formula; space group; theory; remark; mixing energy relative to Lu₄S₄TeSe and La₄S₄TeSe in the C2/m structure [meV per atom]
LaLu₃S₄TeSe; P1; optB88-vdW; doubtful: it includes the strain energy of another functional's geometry; 19.32
La₂Lu₂S₄TeSe; C2; optB88-vdW; doubtful: it includes the strain energy of another functional's geometry; 26.31